Computed values

H in an interstitial position in cubic Sc₂O₃ (charge -1, atom: Sc with 6 O at 2.03 to 2.13 Å, 4.1 Å from the defect) was studied in HSE06 ΔSCF on r2SCAN geometries (remark: such values missed their lab check, which had only other elements), where its scandium 2p core-electron binding energy minus its value at the same site in the defect-free lattice equals -0.37 eV and its Sc 2p core-level binding energy shift relative to the average over Sc sites in the perfect crystal equals -0.28 eV.